{"compound": "IrSi", "space_group": "Pnma", "system": "0.2 at.% excess Ir", "method": "RPBE + transition-state theory with r²SCAN vibrations", "remark": "the same calculation in r2SCAN missed its lab check on diffusion in compounds; the perfect crystal would probably distort at 0 K; the crystal distorts easily, so it may depend on the cell; may not be converged with the cell's size; a lower path may exist", "Arrhenius activation energy of the b-axis net-transport diffusion coefficient (not the tracer one) of Ir at 300 °C [eV]": 1.07, "lg D of Ir parallel to b at 100 °C, mass-transport diffusivity rather than tracer diffusivity, D in cm² s⁻¹": -21.4, "lg D of Ir parallel to b at 300 °C, mass-transport diffusivity rather than tracer diffusivity, D in cm² s⁻¹": -16.3, "lg D of Ir parallel to b at 400 °C, mass-transport diffusivity rather than tracer diffusivity, D in cm² s⁻¹": -14.9}